Calculated properties

Compound  Case  Theory  Remark  Binary-collision lower limit on the He ion energy needed for the threshold recoil [eV]  Binary-collision lower limit on the Ne ion energy needed for the threshold recoil [eV]  Binary-collision lower limit on the Ar ion energy needed for the threshold recoil [eV]  Binary-collision lower limit on the Kr ion energy needed for the threshold recoil [eV]  Binary-collision lower limit on the Xe ion energy needed for the threshold recoil [eV]  Threshold incident electron energy E$_{th}$ for knock-on ejection [keV]
amorphous HfO2 with 6.7 OH per nm²  recoil ejection of H from the surface, kick along the outward normal to the H atom, which has 1 H-O bond to the surface and is outermost, 1.19 nm² cell at 0 K  r2SCAN molecular dynamics  not checked against measurements; a weaker kick sends it skimming sideways, and might free it in the end; a learned potential made the glass; from the kinematics of one elastic head-on hit from behind, so not a sputtering threshold  9.36  33.2  62.6  128  199  2.76